DFT results

- CdZnNF (P3m1, trigonal): DFT (PBEsol) bulk modulus 82 GPa
- Lu2FeNi3B4C2 (C222, orthorhombic): PET-OMat-S (machine-learned potential) bulk modulus 189 GPa
- MgZnAl4O8 (F-43m): DFT (PBE) bulk modulus 186 GPa
- molybdenum iron cobalt boride (Mo4FeCoB4) (P4/m, tetragonal): PET-OMat-S (machine-learned potential) bulk modulus 276 GPa